First-principles data

At the DFT-LDA level, Pt2Si (space group P-62m) shows a near-Fermi-level density of states (DOS, window half-width ≈ 0.4 eV) of 0.209 states/eV per atom.

According to TM, VNbN2 (space group P-6m2, no. 187) has a near-Fermi-level density of states (DOS, window half-width ≈ 0.4 eV) of 0.330 states/eV per atom.